{"compound": "(11-20) Al2AsSb surface", "space_group": "R3m, #160", "system": "10.6 Å thick layer", "method": "PBE", "electron affinity (EA) [eV]": 4.41}
{"compound": "(10-10) NbSiC2 surface", "space_group": "P6_3mc, #186", "system": "13.7 Å thick layer", "method": "LDA", "surface energy [J m⁻²]": 1.74}
{"compound": "Si4CGe3", "space_group": "Amm2, #38", "system": "P_C center, on 1 of 4 sublattice sites", "method": "PBEsol", "N(E) within ~0.4 eV of EF [states/eV per atom]": 0.147}
{"compound": "wurtzite indium arsenide", "experimental value": "a = 4.274 Å (wurtzite); InAs (cubic, F-43m): density = 5.667 g/cm³ (300 K)", "method": "PBEsol", "a [Å]": 4.300, "cell length c [Å]": 7.061, "ρ [g cm⁻³]": 5.574, "mean nearest-neighbor separation [Å]": 2.636, "average distance d_avg from In to the 4 nearest atoms [Å]": 2.638}
{"compound": "Ta2O5 (tantalum pentoxide)", "space_group": "Cmmm, #65", "system": "(010) surface plane, 19.7 Å thick layer", "experimental value": "Ta2O5 (phase not stated): electron affinity = 3.3 eV", "method": "PBE", "electron affinity (EA) [eV]": 4.63}
{"compound": "Sr", "system": "(10-10) film, about 11 Å thick, with Mg for the outermost Sr", "method": "WC", "N(E) within ~0.2 eV of EF [states/eV per atom]": 1.085}
{"compound": "ThAgPO", "system": "(100)-oriented film, thickness t ≈ 8 Å (ordered-cell indices)", "method": "r2SCAN+SOC", "ionization potential (IP) [eV]": 3.26}
{"compound": "A15 Ta3Ge", "space_group": "Pm-3n", "system": "neutral Ge-on-Ta antisite, 32-atom cell, Ta-rich", "method": "PBE", "formation energy E_f [eV]": 0.69}
{"compound": "Ta3HfNbC5", "space_group": "Cm, #8", "method": "MACE-MPA-0 (machine-learned potential)", "bulk modulus B0 [GPa]": 271}
{"compound": "LiNiCdIn", "space_group": "F-43m", "method": "PBE", "N(E) within ~0.2 eV of EF [states/eV per atom]": 0.383, "mean carrier speed at the Fermi energy [10⁵ m/s]": 8.687}
{"compound": "BaSi6N8O", "space_group": "Imm2, #44", "system": "V_Si^× center (next to 3 N and 1 O), 32-site supercell", "method": "PBEsol", "remark": "doubtful: two programs disagree under PBEsol", "maximum atom-resolved spin moment [μ_B]": 0.571}
{"compound": "CuAlTe2", "space_group": "R-3m", "system": "(11-20) surface, 4.0 Å film", "method": "SevenNet-l3i5 (machine-learned potential)", "surface energy [J m⁻²]": 0.02}
{"compound": "SnPS3", "space_group": "R-3, #148", "system": "2D slab, number of layers: 2", "method": "PBE0@PBE", "theoretical E_gap [eV]": 2.87}
{"compound": "V2ClF2Br3", "system": "2D slab", "method": "r²SCAN", "remark": "doubtful", "electron affinity (EA) [eV]": 6.13}
{"compound": "Zn2La", "space_group": "Fd-3m, #227", "system": "C_i^× center, 24-site supercell", "method": "PBE", "maximum change in position of a host atom [Å]": 0.275}
{"compound": "In6Te2Se3S", "space_group": "Cm, #8", "system": "2D slab, layer count 1", "method": "MACE-MPA-0+D3(BJ) (machine-learned potential)", "formation energy from the elements [eV atom⁻¹]": -0.37}
{"compound": "(001) MgPb surface", "space_group": "Pmma, #51", "system": "5.3 Å thick layer", "method": "PET-MAD-S 1.6 (machine-learned potential)", "remark": "doubtful", "surface energy [J m⁻²]": 0.39}
{"compound": "Mg2Cd2SeTe3", "space_group": "C2, #5", "method": "PBEsol", "GH [GPa]": 13.20, "polycrystalline Young's modulus (Hill) [GPa]": 35.74, "νH": 0.354}
{"compound": "FeB (iron monoboride)", "system": "(001)-oriented film, ca. 8 Å thick, outermost iron exchanged for nickel", "method": "revPBE", "vacuum work function [eV]": 4.87}
{"compound": "CrPtTe2", "space_group": "P-3m1, #164", "method": "PBEsol", "N(E) within ~0.2 eV of EF [states/eV per atom]": 0.649, "mean carrier speed at the Fermi energy [10⁵ m/s]": 4.890, "spin polarisation of the electronic states near the Fermi level [%]": 5.22, "maximum atom-resolved spin moment [μ_B]": 3.052}
{"compound": "SiGe", "space_group": "P1", "system": "Sb substituting for Ge (site 6 of 6), 1 in 24", "method": "LDA", "remark": "doubtful: it includes the strain energy of another functional's geometry", "substitutional energy [eV]": 0.95}
{"compound": "AlIn3P2As2", "space_group": "Pm, #6", "method": "PBE0", "theoretical E_gap [eV]": 1.85}
{"compound": "(11-20) BeCdZnSe3 surface", "space_group": "P3m1, #156", "system": "4.0 Å thick layer", "method": "r²SCAN", "ionization potential (IP) [eV]": 6.28}
{"compound": "Pb3BiSb5Te12", "system": "2D slab", "method": "PBE", "electron effective mass [m₀]": 0.10}